Task: estimate the r²SCAN result for Rh2SbSe8 (P-1, no. 2) (remark: doubtful: it includes the strain energy of another functional's geometry).
Answer: ΔH_mix relative to Rh3Se8 (R-3) and Sb3Se8 (R-3) 36.54 meV atom⁻¹

Task: estimate the r²SCAN result for RhSb2Se8 (P-1, no. 2) (remark: doubtful: it includes the strain energy of another functional's geometry).
Answer: ΔH_mix relative to Rh3Se8 (R-3) and Sb3Se8 (R-3) 29.77 meV atom⁻¹